First-principles data

LaPdMgGa2 intermetallic in No. 22
functional: HSE
volume per atom: 20.9 Å^3/atom

TeSe3O8 in No. 40
functional: r2SCAN+D3(BJ)
mass per unit volume: 4.535 g cm⁻³
mean nearest-neighbor separation: 1.718 Å
a-axis lattice constant: 5.136 Å
unit cell dimension b: 11.88 Å
unit-cell parameter c: 11.82 Å
average distance between Se and its 3 nearest neighbours: 1.744 Å

MgY2Rh2 intermetallic in No. 71, at 6 GPa
functional: r²SCAN
first-shell Rh bond distance (max.): 3.149 Å
ΔV/V_0: -5.398 %

strontium cadmium hydride SrCd2H6 in No. 162
functional: GGA-PBEsol
CBM effective mass: 0.47 m0

Zr2TiS3H3I3 in No. 8
functional: HSE06+D3(BJ)
volume per atom: 17.6 Å^3/atom

Sn6S3SeTe2 in C2/m
functional: r²SCAN
volume per atom: 27.5 Å^3/atom

ordered Sr0.75Ca0.25Se in No. 65
functional: PBEsol0+SOC
calculated bandgap energy: 3.42 eV

Pt3Ag2 in P-3m1
functional: GGA-PBEsol
density of states within about 0.2 eV of the Fermi energy: 0.834 states/eV per atom
orientationally averaged unscreened plasma frequency: 6.795 eV
bare in-plane plasma frequency ω_p,ab: 7.621 eV
ω_p ∥ c: 4.726 eV
product of resistivity and electron mean free path, averaged over directions: 7.068 10⁻¹⁶ Ω m²
ab-plane ρ × λ: 5.919 10⁻¹⁶ Ω m²